First-principles data

r2SCAN predicts that the (100) surface of HgAl2S4 (space group I-4) has a surface energy of 0.54 J/m2. r2SCAN gives Cu2BeGeTe4 (space group I-42m) (remark: without spin-orbit coupling) a calculated band gap of 0.00 eV.